Compound; Symmetry; System; Theory; Remark; Result
MnSnTe3; R3; -; DFT (PBE); -; "density of states within about 0.2 eV of the Fermi level 0.453 states/eV per atom; spin polarisation near the Fermi level 38.01 %; largest spin moment on one atom 3.585 μB"
K5AgS3; P-62m; -; DFT (PBEsol); without LO-TO splitting; highest zone-center phonon frequency 259 cm-1
WMoS2Te2; P-6m2; -; rev-vdW-DF2; doubtful; "elastic constant C44 15.91 GPa; Poisson's ratio (Hill average) 0.232"
HgZnSTe; P3m1; -; PET-OMat-S (machine-learned potential); -; "elastic constant C44 14.87 GPa; Poisson's ratio (Hill average) 0.321; longitudinal speed of sound in a polycrystal 3.331 km/s; transverse speed of sound in a polycrystal 1.711 km/s; elastic Debye temperature 187.4 K"
NaAlZr2O6; P4/mmm; -; MACE-MPA-0 (machine-learned potential); -; volume 14.1 Å³/atom
Y2Sc3N5; I4/mmm; -; r2SCAN meta-GGA; without LO-TO splitting; highest zone-center phonon frequency 653 cm-1
Zn2ScAl3O8; R-3m; -0.8% equibiaxial strain in (0001); HSE06 hybrid DFT; -; calculated band gap 5.44 eV
KH2PO3S; Cm; +1% (010) biaxial strain, out-of-plane dimension fixed; DFT (PBEsol); -; mean electron effective mass 0.45 m_e
MoPI; P-6m2; at 1.5 GPa; PBE+D3(BJ); -; "lattice constant a 3.335 Å; lattice constant c 12.12 Å; density 7.219 g/cm³; mean distance to the nearest neighbour 2.604 Å; shortest distance from Mo to its first shell of neighbours 2.426 Å; longest distance from Mo to its first shell of neighbours 2.782 Å"
V2IrNiSi2; R3m; -; PET-OMat-S (machine-learned potential); -; lowest optical phonon at the zone centre (negative if imaginary) 64.29 cm⁻¹
Hf2Ti2VN5; C2/m; -; LAK; doubtful: it includes the strain energy of another functional's geometry; formation energy -1.68 eV/atom
Ti2Ta2Co5Ni; P4mm; -1% uniaxial strain along [001]; PET-OMat-S (machine-learned potential); -; "energy relative to the unstrained cell 0.818 meV/atom; uniaxial stress, positive in tension -1.947 GPa"